{"formula": "LaPS₄", "sg": "I4₁/acd", "xc": "r2SCAN+rVV10 shifted to the HSE06 gap", "onset of direct absorption at 1 per μm [eV]": 3.58, "calculated onset above band gap [eV]": 0.05, "onset of direct absorption at 10 per μm [eV]": 4.33, "direct absorption at 589 nm [per μm]": 0.00, "efficiency of an ideal solar cell 0.5 μm thick by direct absorption [%]": 0.9}
{"formula": "ZnSiF6", "sg": "R-3", "xc": "r2SCAN shifted to the HSE06 gap", "onset of direct absorption at 1 per μm [eV]": 9.36, "calculated onset above band gap [eV]": 0.75, "onset of direct absorption at 10 per μm [eV]": 9.84, "direct absorption at 589 nm [per μm]": 0.00, "efficiency of an ideal solar cell 0.5 μm thick by direct absorption [%]": 0.0}
{"formula": "hexagonal TlNiF3", "sg": "P63/mmc", "xc": "r2SCAN+U shifted to the HSE06 gap", "onset of direct absorption at 1 per μm [eV]": 5.20, "calculated onset above band gap [eV]": 0.11, "onset of direct absorption at 10 per μm [eV]": 5.40, "direct absorption at 589 nm [per μm]": 0.00, "efficiency of an ideal solar cell 0.5 μm thick by direct absorption [%]": 0.0}
{"formula": "Sr₂TeSe", "sg": "R3m", "xc": "r2SCAN+rVV10 shifted to the HSE06 gap", "onset of direct absorption at 1 per μm [eV]": 3.11, "calculated onset above band gap [eV]": 0.55, "onset of direct absorption at 10 per μm [eV]": 3.37, "direct absorption at 589 nm [per μm]": 0.00, "efficiency of an ideal solar cell 0.5 μm thick by direct absorption [%]": 2.7}
{"formula": "Zr2ON2", "sg": "P1", "xc": "r2SCAN shifted to the HSE06 gap", "onset of direct absorption at 1 per μm [eV]": 3.38, "calculated onset above band gap [eV]": 0.60, "onset of direct absorption at 10 per μm [eV]": 3.84, "direct absorption at 589 nm [per μm]": 0.00, "efficiency of an ideal solar cell 0.5 μm thick by direct absorption [%]": 2.5}
{"formula": "KLa(CO3)2", "sg": "C2/c", "xc": "r2SCAN shifted to the HSE06 gap", "onset of direct absorption at 1 per μm [eV]": 6.48, "calculated onset above band gap [eV]": 0.27, "onset of direct absorption at 10 per μm [eV]": 6.80, "direct absorption at 589 nm [per μm]": 0.00, "efficiency of an ideal solar cell 0.5 μm thick by direct absorption [%]": 0.0}
{"formula": "Na₂PdH₂F₈", "sg": "C2/m", "xc": "r2SCAN shifted to the HSE06 gap", "onset of direct absorption at 1 per μm [eV]": 4.41, "calculated onset above band gap [eV]": 0.07, "onset of direct absorption at 10 per μm [eV]": 5.91, "direct absorption at 589 nm [per μm]": 0.00, "efficiency of an ideal solar cell 0.5 μm thick by direct absorption [%]": 0.0}
{"formula": "BaSeF", "sg": "C2/m", "xc": "r2SCAN+rVV10 shifted to the HSE06 gap", "onset of direct absorption at 1 per μm [eV]": 3.08, "calculated onset above band gap [eV]": 0.14, "onset of direct absorption at 10 per μm [eV]": 3.55, "direct absorption at 589 nm [per μm]": 0.00, "efficiency of an ideal solar cell 0.5 μm thick by direct absorption [%]": 3.6}
{"formula": "Fe(BF₄)₃", "sg": "P6₃/m", "xc": "r2SCAN+U+rVV10 shifted to the HSE06 gap", "onset of direct absorption at 1 per μm [eV]": 4.37, "calculated onset above band gap [eV]": 0.05, "onset of direct absorption at 10 per μm [eV]": 4.89, "direct absorption at 589 nm [per μm]": 0.00, "efficiency of an ideal solar cell 0.5 μm thick by direct absorption [%]": 0.0}
{"formula": "RbKNpF₆", "sg": "P-31c", "xc": "r2SCAN shifted to the HSE06 gap", "onset of direct absorption at 1 per μm [eV]": 7.82, "calculated onset above band gap [eV]": 3.62, "onset of direct absorption at 10 per μm [eV]": 8.08, "direct absorption at 589 nm [per μm]": 0.00, "efficiency of an ideal solar cell 0.5 μm thick by direct absorption [%]": 0.0}
{"formula": "double perovskite Ca₂MnWO₆", "xc": "r2SCAN+U shifted to the HSE06 gap", "onset of direct absorption at 1 per μm [eV]": 3.16, "calculated onset above band gap [eV]": 0.09, "onset of direct absorption at 10 per μm [eV]": 3.39, "direct absorption at 589 nm [per μm]": 0.00, "efficiency of an ideal solar cell 0.5 μm thick by direct absorption [%]": 3.1}
{"formula": "Mg₃VO₄", "sg": "Cmmm", "xc": "r2SCAN+U shifted to the HSE06 gap", "onset of direct absorption at 1 per μm [eV]": 4.67, "calculated onset above band gap [eV]": 1.49, "onset of direct absorption at 10 per μm [eV]": 5.04, "direct absorption at 589 nm [per μm]": 0.00, "efficiency of an ideal solar cell 0.5 μm thick by direct absorption [%]": 0.1}
{"formula": "Na₃CuH₄", "sg": "Pmn2₁", "xc": "r2SCAN shifted to the HSE06 gap", "onset of direct absorption at 1 per μm [eV]": 3.61, "calculated onset above band gap [eV]": 0.38, "onset of direct absorption at 10 per μm [eV]": 3.84, "direct absorption at 589 nm [per μm]": 0.00, "efficiency of an ideal solar cell 0.5 μm thick by direct absorption [%]": 1.1}
{"formula": "CsNa₂BN₂", "sg": "I4/mmm", "xc": "r2SCAN shifted to the HSE06 gap", "onset of direct absorption at 1 per μm [eV]": 4.84, "calculated onset above band gap [eV]": 1.27, "onset of direct absorption at 10 per μm [eV]": 5.15, "direct absorption at 589 nm [per μm]": 0.00, "efficiency of an ideal solar cell 0.5 μm thick by direct absorption [%]": 0.0}
{"formula": "Gd(SeO₃)F", "sg": "P-1", "xc": "r2SCAN shifted to the HSE06 gap", "onset of direct absorption at 1 per μm [eV]": 5.85, "calculated onset above band gap [eV]": 0.12, "onset of direct absorption at 10 per μm [eV]": 6.35, "direct absorption at 589 nm [per μm]": 0.00, "efficiency of an ideal solar cell 0.5 μm thick by direct absorption [%]": 0.0}
{"formula": "C₉H₁₃Cl₂CuN₃", "sg": "P-1", "xc": "r2SCAN+rVV10 shifted to the HSE06 gap", "onset of direct absorption at 1 per μm [eV]": 3.28, "calculated onset above band gap [eV]": 0.06, "onset of direct absorption at 10 per μm [eV]": 4.05, "direct absorption at 589 nm [per μm]": 0.00, "efficiency of an ideal solar cell 0.5 μm thick by direct absorption [%]": 1.6}
{"formula": "C₁₆H₁₄N₄O", "sg": "P2₁", "xc": "r2SCAN+rVV10 shifted to the HSE06 gap", "onset of direct absorption at 1 per μm [eV]": 4.97, "calculated onset above band gap [eV]": 0.01, "onset of direct absorption at 10 per μm [eV]": 5.02, "direct absorption at 589 nm [per μm]": 0.00, "efficiency of an ideal solar cell 0.5 μm thick by direct absorption [%]": 0.0}
{"formula": "Fr3WF8", "sg": "I-42m", "xc": "r2SCAN+U shifted to the HSE06 gap", "onset of direct absorption at 1 per μm [eV]": 6.55, "calculated onset above band gap [eV]": 3.22, "onset of direct absorption at 10 per μm [eV]": 7.16, "direct absorption at 589 nm [per μm]": 0.00, "efficiency of an ideal solar cell 0.5 μm thick by direct absorption [%]": 0.0}
{"formula": "BaIn2CrF8", "sg": "P-1", "xc": "r2SCAN+U shifted to the HSE06 gap", "onset of direct absorption at 1 per μm [eV]": 4.35, "calculated onset above band gap [eV]": 0.68, "onset of direct absorption at 10 per μm [eV]": 4.97, "direct absorption at 589 nm [per μm]": 0.00, "efficiency of an ideal solar cell 0.5 μm thick by direct absorption [%]": 0.1}
{"formula": "RbCmCl4", "sg": "P-1", "xc": "r2SCAN+rVV10 shifted to the HSE06 gap", "onset of direct absorption at 1 per μm [eV]": 6.03, "calculated onset above band gap [eV]": 0.12, "onset of direct absorption at 10 per μm [eV]": 6.15, "direct absorption at 589 nm [per μm]": 0.00, "efficiency of an ideal solar cell 0.5 μm thick by direct absorption [%]": 0.0}
{"formula": "Ho₅O₄(TeO₃)₂Cl₃", "sg": "C2/m", "xc": "r2SCAN shifted to the HSE06 gap", "remark": "4f levels left out", "onset of direct absorption at 1 per μm [eV]": 4.91, "calculated onset above band gap [eV]": 0.00, "onset of direct absorption at 10 per μm [eV]": 5.39, "direct absorption at 589 nm [per μm]": 0.00, "efficiency of an ideal solar cell 0.5 μm thick by direct absorption [%]": 0.0}
{"formula": "RbPaN₂", "sg": "R-3m", "xc": "r2SCAN shifted to the HSE06 gap", "onset of direct absorption at 1 per μm [eV]": 3.47, "calculated onset above band gap [eV]": 0.38, "onset of direct absorption at 10 per μm [eV]": 3.71, "direct absorption at 589 nm [per μm]": 0.00, "efficiency of an ideal solar cell 0.5 μm thick by direct absorption [%]": 1.5}
{"formula": "FeAlCrO4", "sg": "C2/c", "xc": "r2SCAN+U shifted to the HSE06 gap", "onset of direct absorption at 1 per μm [eV]": 3.07, "calculated onset above band gap [eV]": 0.23, "onset of direct absorption at 10 per μm [eV]": 5.44, "direct absorption at 589 nm [per μm]": 0.00, "efficiency of an ideal solar cell 0.5 μm thick by direct absorption [%]": 3.7}
{"formula": "TmTiO₃Cl", "sg": "C2/m", "xc": "r2SCAN shifted to the HSE06 gap", "remark": "4f levels left out", "onset of direct absorption at 1 per μm [eV]": 4.89, "calculated onset above band gap [eV]": 0.04, "onset of direct absorption at 10 per μm [eV]": 5.37, "direct absorption at 589 nm [per μm]": 0.00, "efficiency of an ideal solar cell 0.5 μm thick by direct absorption [%]": 0.0}